Compound & Space group & System & Functional & Remark & Result \\
\hline
tetragonal Ag6 Sn2 Sr1 & P4/mmm & - & SevenNet-l3i5 (machine-learned potential) & doubtful: it relaxed to a cell whose proportions differ from the given one's by over 8%; without LO-TO splitting & highest phonon wavenumber at q = 0 (without LO–TO splitting) 137 1/cm \\
hexagonal AgAlO$_2$ (silver aluminate) & P6$_3$/mmc & under +6.75% shear between [0001] and [11$\bar{2}$0] & GLLB-SC & - & m$_e$* 0.52 m_e \\
tetragonal Au4 Mn1 Se4 & I$\bar{4}$2m & - & r2SCAN & - & mean atomic volume 23.8 Å³/atom \\
tetragonal TiOF (titanium(III) oxyfluoride) & P4$_1$2$_1$2 & - & r2SCAN & - & density of states N(E) averaged over approximately E$_F$ ± 0.4 eV 0.509 states/eV per atom; spin polarization ratio near the Fermi energy 98.53 %; maximum spin magnetic moment on a single atom 0.737 μ_B \\
HfRu4Ge3 & Pmmm & - & PBEsol+SOC & - & density of states N(E) averaged over approximately E$_F$ ± 0.2 eV 0.211 states/eV per atom \\
Mg4Sn3 & Immm & at 0.5 GPa & HSE06 & - & mean atomic volume 23.2 Å³/atom \\
Li2PbCrO4 & I-42m & - & OFR2 & - & orientationally averaged effective hole mass (harmonic average) 0.399 m_e; maximum spin magnetic moment on a single atom 1.752 μ_B \\
monoclinic S2 Se1 Sn5 Te2 & C2/m & - & PET-OMat-S (machine-learned potential) & - & formation energy from the elements -0.35 eV per atom \\
monoclinic Au6 Hf1 Pd1 & C2 & - & PBEsol & - & formation energy from the elements -0.29 eV per atom \\
rhombohedral Cl6 Cu1 Na2 Sn1 & R3 & external pressure of 0.5 GPa & WC & - & density of states N(E) averaged over approximately E$_F$ ± 0.2 eV 0.213 states/eV per atom \\
trigonal Hg3 S6 Te2 Zn5 & P3m1 & -1% axial strain in the [0001] direction & MACE-MPA-0 (machine-learned potential) & - & E$_{strain}$ 0.614 meV/atom; applied uniaxial stress (σ > 0 for tension) -0.782 GPa \\
orthorhombic K1 Na1 O6 Ta2 & Amm2 & biaxially strained by +3% in the (100) plane & SevenNet-0 (machine-learned potential) & - & E$_{strain}$ 15.95 meV/atom; average in-plane stress (tensile positive) 5.795 GPa \\
cubic C1 In1 Lu3 & Pm$\bar{3}$m & +1.6% equibiaxial strain in (110), other strain components zero & r2SCAN & doubtful & E$_{strain}$ 7.240 meV/atom \\
tetragonal Ca1 Nb1 Ru3 Ta1 & I4/mmm & - & vdW-DF-cx & - & density of states N(E) averaged over approximately E$_F$ ± 0.4 eV 0.597 states/eV per atom \\
monoclinic ordered Hf$_{0.5}$Ti$_{0.5}$Te$_2$ & P2/m & - & r²SCAN+D3(BJ) & - & minimum Ti–neighbor distance d$_{min}$ 2.786 Å \\
Zr3Pt2Si4 & C2/m & - & PET-OMat-S (machine-learned potential) & - & lowest optical-branch frequency at the BZ center (negative for an imaginary mode) 75.48 1/cm \\